Formula	Symmetry	System	Functional	Remark	Surface energy [J/m2]
Ru1 Ti3	Cmcm	(010) facet, slab thickness = 17.7 Å	r2SCAN+rVV10+SOC	doubtful: it includes the strain energy of another functional's geometry	2.31
Al1 Mg1 Y1	P6_3/mmc	(10-10) facet, slab thickness = 8.7 Å	PET-OMAD-S (machine-learned potential)	-	1.33
Cd1 Se4 Sn3	P4/mmm	(110) facet, slab thickness = 8.8 Å	HSE	doubtful: it includes the strain energy of another functional's geometry	0.21
Au1 Co2 Hf2	P4/mbm	(100) facet, slab thickness = 3.5 Å	LDA	doubtful: it includes the strain energy of another functional's geometry	2.60
Y3Ru2Zn	P4/mmm	(110) surface, 9.6 Å film	HSE	doubtful: it includes the strain energy of another functional's geometry	1.47
In1 Pt1 Sr1	Pnma	(010) facet, slab thickness = 4.5 Å	r²SCAN	-	0.72
Co2 Ru1 Ta1	I4/mmm	(100) facet, slab thickness = 7.4 Å	r²SCAN	-	3.15
CaGeO3 perovskite	Pnma	(001) facet, slab thickness = 7.9 Å	SCAN+rVV10	doubtful: it includes the strain energy of another functional's geometry	1.53
Al2 As3 B1	Imm2	(010) facet, slab thickness = 17.1 Å	HSE12	doubtful: it includes the strain energy of another functional's geometry	1.08
Cu1 Hf1 Ti1	I4mm	(110) facet, slab thickness = 4.3 Å	GGA-PBEsol	-	2.06
Al3 Hf3 Ni1 Pt2	P-62m	(10-10) facet, slab thickness = 6.1 Å	GGA-PBEsol	-	2.30
HfPt2O6	P-31m	(10-11) surface, 12.5 Å film	vdW-DF3-opt2	doubtful: it includes the strain energy of another functional's geometry	1.70
Fe1 Ni1 Ti4	P4/mmm	(110) facet, slab thickness = 8.4 Å	HSE	doubtful: it includes the strain energy of another functional's geometry	2.25
C2 Mo1 U1	Pnma	(001) facet, slab thickness = 11.0 Å	SG4	doubtful: it includes the strain energy of another functional's geometry	3.36
Ca1 Ga1 Si1 Zn2	I-4m2	(100) facet, slab thickness = 4.0 Å	r2SCAN+SOC	-	0.86
Cd1 S1	P4_2/mnm	(110) facet, slab thickness = 12.5 Å	Stillinger-Weber (force field)	-	0.90